Calculated properties

According to rev-vdW-DF2, the decomposition of adsorbed AlH(CH3)2 to adsorbed AlH(CH3) and CH3 over Al/Sc-terminated Al3Sc(111) with 10.3 preadsorbed scandium atoms per square nanometer (supercell area of 1.16 nm²) (remark: this method missed its lab check on clean surfaces' barriers; the program warned about an electronic state; it may split as it lands; further bonds break past the saddle) has an activation barrier relative to the adsorbed reactant of 0.18 eV. At the r²SCAN level, Cd on Ga's site in beta-Ga2O3 in C2/m (on the Ga site with 6 O neighbours at a mean 2.00 Å, net spin 1 μB at charge 0 and 0 μB at charge -1) (remark: such energies were too low in their lab check) shows a photon energy of vertical emission on electron capture at charge 0, if radiative of 1.95 eV. According to LAK on r²SCAN geometries, an O atom (bonded to 1 In, 1 Ga and 1 Zn; 3.35 Å from the defect) at interstitial H (charge -1; as a hydroxyl; nearest metals Ga at 2.4 Å, Zn at 2.6 Å, In at 3.0 Å, Ga at 3.1 Å and Ga at 3.5 Å) in amorphous oxide with a metal composition of In:Ga:Zn = 1:2:1 (remark: such values missed their lab check; a learned potential made the glass; it may ionize in a larger cell; metals trap two of the electrons, and in HSE06 such forms are almost never as stable as charge +1) has a nuclear quadrupole coupling constant C_Q of ¹⁷O of 3.39 MHz. According to PBEsol on rescaled r²SCAN geometries, a suspended (101)-oriented film, 2 nm in thickness, of tetragonal zirconium trialuminide in I4/mmm (D0₂₃, 41 atomic layers, symmetric Al termination, cleaved 0.49 Å above the next Al plane, 300 K, transport along [010]) (remark: not checked against measurements) has a ballistic conductance per unit width at E − EF = -0.2 eV of 9.15 G₀/nm, a ballistic conductance per unit width at E − EF = -0.1 eV of 10.1 G₀/nm, a ballistic conductance per unit width at E − EF = +0.1 eV of 8.75 G₀/nm and a ballistic conductance per unit width at E − EF = +0.2 eV of 8.17 G₀/nm.